Simulation summary

r²SCAN+rVV10 gives R-3 BiI3(0001) on R-3m Bi2Se3(0001) a work of separation W_sep of 0.252 J/m2, a minimum atom–atom distance between film and substrate of 3.84 angstrom and an interface dipole barrier of -0.153 eV.